Crystal & Space group & Case & Method & Remark & Result \\
\hline
InAl$_{5}$PSb$_{5}$ & P3m1, No. 156 & - & vdW-DF2 & - & calculated band gap 0.00 eV \\
PtCu6In & P-6m2 & at 7.5 GPa & r²SCAN & - & calculated band gap 0.00 eV \\
BaLuTe$_{2}$F & P4/mmm, No. 123 & - & WC & - & Voigt–Reuss–Hill shear modulus 31.30 GPa; Young's modulus (Voigt–Reuss–Hill average) 78.69 GPa; C$_{11}$ 118.7 GPa; C$_{12}$ 26.66 GPa; C$_{13}$ 13.84 GPa \\
Ta$_{3}$B$_{2}$ & P4/mbm, No. 127 & +1.5% uniaxial strain along [100], other dimensions held & r2SCAN+rVV10 & - & near-Fermi-level density of states (DOS, window half-width ≈ 0.2 eV) 0.245 states/eV per atom \\
YV$_{2}$O$_{6}$ & P$\bar{3}$1m, No. 162 & - & r²SCAN & - & average volume per atom 11.5 A^3/atom \\
Fe2PtB2 & P4/mbm & - & HSE & - & calculated band gap 0.00 eV \\
K2BiSbO4 & C2 & - & RS-DDH & - & calculated band gap 3.51 eV \\
Mn$_{3}$Fe$_{2}$Co & Cm, No. 8 & - & MACE-MPA-0 (machine-learned potential) & - & average volume per atom 11.4 A^3/atom \\
C$_{12}$H$_{28}$NiP$_{2}$Se$_{4}$ & P2$_{1}$/c, No. 14 & at 4.5 GPa & LDA & - & electron effective mass m* 1.95 m0 \\
CdMg$_{7}$S$_{6}$Se$_{2}$ & P3m1, No. 156 & +3% biaxial strain in the (0001) plane & r²SCAN & - & electron effective mass m* 0.30 m0 \\
RuAgF6 & R-3 & +2.4% uniaxial strain along [0001], other dimensions held & GGA-PBEsol & doubtful & electron effective mass m* 1.54 m0 \\
Rh$_{2}$CoSn & I4/mmm, No. 139 & - & PET-OMat-S (machine-learned potential) & - & average volume per atom 14.9 A^3/atom \\
ScAl$_{5}$As$_{5}$Se & P1, No. 1 & - & HSE & - & average volume per atom 18.7 A^3/atom \\
In$_{7}$GaSe$_{4}$S$_{4}$ & P3m1, No. 156 & +1.5% uniaxial strain along [0001] & HSE06+D3 & - & average volume per atom 28.3 A^3/atom \\
Na2Li2MgZnTe4 & Cm & +2.4% uniaxial strain along [010] & HSE & - & calculated E$_{g}$^dir 1.923 eV; direction-averaged hole mass m$_{h}$ (harmonic mean) 0.547 m0; E$_{strain}$ 2.072 meV atom⁻¹; axial stress under uniaxial loading (tensile positive) 1.006 GPa \\
PbCd$_{6}$S$_{3}$Se$_{4}$ & R3m, No. 160 & - & PET-OMAD-S (machine-learned potential) & without LO-TO splitting & highest phonon wavenumber at q = 0 (without LO–TO splitting) 241 cm-1 \\
FeCo$_{8}$ & I4/mmm, No. 139 & +1% uniaxial strain along [110] & r²SCAN & - & calculated band gap 0.00 eV \\
Mg$_{2}$Cd$_{2}$S$_{2}$TeSe & P4/mmm, No. 123 & - & PET-MAD-S 1.6 (machine-learned potential) & without LO-TO splitting & highest phonon wavenumber at q = 0 (without LO–TO splitting) 278 cm-1 \\
Sr$_{2}$CuGaO$_{3}$S & P4/nmm, No. 129 & - & r²SCAN & - & electron effective mass m* 0.30 m0 \\
FeNbO$_{3}$ & R$\bar{3}$c, No. 167 & - & GGA-PBEsol & - & formation energy -1.84 eV atom⁻¹ \\
MnAl2Ge & P63/mmc & on the lattice of MnAl2Si & GGA-PBEsol & - & near-Fermi-level density of states (DOS, window half-width ≈ 0.2 eV) 0.391 states/eV per atom \\
BaCaNH & P63mc & -1.2% uniaxial strain along [0001] & HSE & - & average volume per atom 19.2 A^3/atom \\
AmOCl & P4/nmm, No. 129 & +0.75% uniaxial strain along [110] & GGA-PBEsol & doubtful & near-Fermi-level density of states (DOS, window half-width ≈ 0.2 eV) 1.583 states/eV per atom; near-E$_{F}$ spin polarization 100 % \\
Mo$_{3}$S$_{4}$Se$_{2}$ & Cm, No. 8 & at 4 GPa & rev-vdW-DF2 & - & direction-averaged hole mass m$_{h}$ (harmonic mean) 0.667 m0 \\
Ag3PSe4 & Pmn21 & +0.8% biaxial strain in the (100) plane & r²SCAN & - & unit cell dimension a 7.893 Å; b-axis lattice constant 7.396 Å; c lattice constant 6.726 Å; theoretical density 5.671 g/cc; average nearest-neighbor distance 2.377 Å; shortest bond length from Ag to its first coordination sphere 2.613 Å \\
Rh$_{3}$Ni$_{2}$ & R$\bar{3}$m, No. 166 & - & SevenNet-l3i5 (machine-learned potential) & without LO-TO splitting & highest phonon wavenumber at q = 0 (without LO–TO splitting) 309 cm-1 \\
trigonal InCuRbF6 & P312 & - & GGA-PBEsol & - & R(589 nm) 4.535 %; 589 nm refractive index 1.541; extinction coefficient at 589 nm 0.000; 193 nm refractive index 1.669; extinction coefficient at 193 nm 0.231 \\
Co$_{6}$GaAl$_{5}$ & Cmmm, No. 65 & - & HISS & - & calculated band gap 0.00 eV \\
CsGa6 & Pm-3m & - & vdW-DF2 & without LO-TO splitting & highest phonon wavenumber at q = 0 (without LO–TO splitting) 278 cm-1 \\
NaLi$_{2}$CrF$_{6}$ & R$\bar{3}$, No. 148 & on the lattice of NaLi2MoF6 & HSE & - & magnetic moment 0.30 μ_B/atom \\
ZnCd$_{5}$S$_{2}$Te$_{4}$ & P3m1, No. 156 & - & PET-OMat-S (machine-learned potential) & without LO-TO splitting & highest phonon wavenumber at q = 0 (without LO–TO splitting) 282 cm-1 \\
KAu$_{2}$P & I$\bar{4}$2d, No. 122 & -1.5% biaxial strain in the (001) plane & LDA & - & calculated band gap 0.71 eV \\